Computed values

| Formula | Space group | Case | Theory | Remark | Result |
|---|---|---|---|---|---|
| hafnium zirconium titanium sulfide HfZrTiS6 | - | two-dimensional (2D) nanosheet | LDA+SOC | - | electron affinity 5.81 eV |
| tetragonal titanium carbide Ti2C | I41/amd | substitutional ruthenium on the titanium site, 1 of 16 replaced | r²SCAN | - | density of states within about 0.4 eV of the Fermi level 0.647 states/eV per atom |
| cubic vanadium copper telluride V4CuTe8 | F-43m | (001) facet, slab thickness = 10.7 Å | PET-OMat-S (machine-learned potential) | - | surface energy 0.30 J/m2 |
| monoclinic W4STe7 | Cm | neutral tungsten vacancy (site 2 of 4), 24-atom supercell, referenced to the pure elements | PET-OMAD-S (machine-learned potential) | doubtful: it includes the strain energy of another functional's geometry | defect formation energy 2.22 eV |
| Cd5Se4Te | I-4 | (100) surface, 9.7 Å film | HSE06 | - | mean distance to the nearest neighbour 2.551 Å; distance between the film's outermost nuclei 9.327 Å; shortest distance between two atoms 2.441 Å |
| tetragonal W-Ir-Rh-Al compound W2IrRh3Al2 | I4mm | - | r²SCAN | - | bulk modulus 272 GPa |
| Y3RhAl3Ge2 | P-62m | - | PBEsol | - | volume 19.2 Å³/atom |
| cubic Mn-Co-Zn compound Mn2CoZn | F-43m | - | PBEsol+SOC | doubtful | net moment 0.28 μB/atom |
| monoclinic iron cobalt boride Fe5Co3B8 | Pm | neutral iron vacancy (site 3 of 5), cell size N_atoms = 32 | PBEsol+DMFT | - | largest lasting moment of a d shell in the paramagnet 0.805 μB; largest instantaneous moment of a d shell 1.858 μB |
| Pd3PtP2Te6 | P-3m1 | - | r²SCAN | - | density of states within about 0.4 eV of the Fermi level 0.380 states/eV per atom; energy of mixing from Pd2PTe3 and Pt2PTe3 in the P-3m1 structure 6.289 meV/atom |
| orthorhombic Ti3HfCN3 | Amm2 | neutral carbon interstitial, 32-atom supercell, referenced to the pure elements | PET-MAD-S 1.6 (machine-learned potential) | - | defect formation energy 5.09 eV |
| TaWS2Se2 | Cm | sheet, 1 layer | HSE06+D3(BJ) | doubtful: it includes the strain energy of another functional's geometry | energy of formation -0.77 eV/atom |